Computed values

r2SCAN+D3(BJ)-ATM+SOC gives a neutral Zn vacancy in hexagonal Zn2In3 (P63/mmc) (30-atom cell) a density of states within about 0.4 eV of the Fermi level of 0.369 states/eV per atom.